Computed values

H/Si(100)-(2×1) with one H at each end of every dimer, reaction Si-H* + GaEt3 → Si-GaEt2* + C2H6 (ligand exchange on a hydrogen-ended surface), 1.18 nm² cell by r2SCAN+rVV10 (remark: not checked against measurements) => adsorption energy before reaction (negative if bound) -0.65 eV, reaction energy (from the separated reactants to the separated products) -1.08 eV, reaction energy (from the separated reactants to the adsorbed products, before desorption) -1.34 eV, desorption energy of the gaseous product 0.26 eV
α-cristobalite SiO2(101) with 4.9 single silanols per nm², reaction O-H* + MoCl5 → O-MoCl4* + HCl (first ligand exchange), 1.63 nm² cell by HSE06-D3(BJ)//r2SCAN+rVV10 with a CCSD(T) cluster correction (remark: not checked against measurements) => adsorption energy before reaction (negative if bound) -1.05 eV, reaction energy (from the separated reactants to the separated products) -0.83 eV, reaction energy (from the separated reactants to the adsorbed products, before desorption) -1.11 eV, desorption energy of the gaseous product 0.28 eV